compound, space group, case, method, remark, engineering strain corresponding to the ideal tensile strength [%]
Ag, Fm-3m, "in tension along [211], other stresses relaxed", r2SCAN meta-GGA, not checked against measurements; in r2SCAN an instability sets in before the peak, 17.5
aluminium antimonide (AlSb), F-43m, under [100] uniaxial tensile stress, RPBE, not checked against measurements, 30
Ru2Al3, I4/mmm, "Os2Al3 prototype, [110] tensile loading, all other stresses zero", RPBE, not checked against measurements; in r2SCAN an instability sets in before the peak, 25
Pd2Al3, P-3m1, "Ni2Al3-type (D5₁₃), [2-1-10] uniaxial-stress tension", r2SCAN meta-GGA, not checked against measurements; in r2SCAN an instability sets in before the peak, 20
copper dialuminide (CuAl2), I4/mcm, "C16-type structure, tensile axis [001], uniaxial stress state", r2SCAN meta-GGA, not checked against measurements; the functionals may not fail in the same way, 6.2
indium monophosphide (InP), P63mc, "wurtzite, uniaxial tension along [2-1-10], all other stress components relaxed", DFT (PBEsol), not checked against measurements, 22.5
germanium(II) telluride (GeTe), R3m, "polar rhombohedral, pulled along [10-1-1], all other stress components relaxed to zero", DFT (PBEsol), not checked against measurements; the functionals may not fail in the same way, 12.5
zirconium(IV) oxide (ZrO2), Pca21, "polar orthorhombic structure with a > c > b, pulled along [010], all other stress components relaxed to zero", r2SCAN meta-GGA, not checked against measurements, 15
iron monoaluminide (FeAl), Pm-3m, under [111] uniaxial tensile stress, DFT (PBEsol), not checked against measurements; in r2SCAN an instability sets in before the peak, 25
WC, P-6m2, "WC-type structure, in tension along [2-1-13], other stresses relaxed", RPBE, not checked against measurements; in r2SCAN an instability sets in before the peak, 17.5
Sn, I41/amd, "white-tin-type structure, in tension along [110], other stresses relaxed", r2SCAN meta-GGA, not checked against measurements, 12.5